Crystal, Symmetry, System, Functional, Remark, Result
orthorhombic Xe, "Fmmm, No. 69", -, DFT-LDA, -, V/N 54.9 Å3/atom
rhombohedral Ta₂Nb₂SiC₂, "R3m, No. 160", -, DFT (PBEsol), -, V/N 13.8 Å3/atom
cubic K₂SnI₆, "Fm-3m, No. 225", -, PET-MAD-S 1.6 (machine-learned potential), without LO-TO splitting, highest optical phonon frequency at Γ 162 cm⁻¹
Ca2BiInS5, Cmc21, at 2 GPa, HSE12, -, calculated energy band gap 2.67 eV
tetragonal Sn₄HgSeTe₄, "I4mm, No. 107", -, HSEsol, -, density of states within about 0.2 eV of the Fermi energy 0.210 states/eV per atom
monoclinic GaSbSe, "Cm, No. 8", at p = 2 GPa, HSE06 hybrid DFT, -, calculated minimum direct band gap 2.139 eV
rhombohedral Al₇P₄As₃, "R3m, No. 160", -, GW (G0W0@r2SCAN), -, calculated energy band gap 2.04 eV
monoclinic Ba₃Ag₂Sb₄, "C2/m, No. 12", -, PET-MAD-S 1.6 (machine-learned potential), -, lowest q = 0 optical phonon frequency ν_opt (minus sign if imaginary) 41.80 cm⁻¹
GdLa2O4Cl, P4/mmm, -, SevenNet-l3i5 (machine-learned potential), -, formation energy from the elements -3.28 eV/atom
triclinic La₄Y₃AlO₁₂, "P-1, No. 2", +2.4% (100) biaxial strain, DFT (PBEsol), -, V/N 14.4 Å3/atom
tetragonal CaZn₃In, "I4mm, No. 107", +2% (100) biaxial strain, DFT (PBEsol), -, V/N 20.5 Å3/atom
monoclinic MgAg₂SiTeSe₃, "Cm, No. 8", -, HSE06 hybrid DFT, -, calculated energy band gap 1.57 eV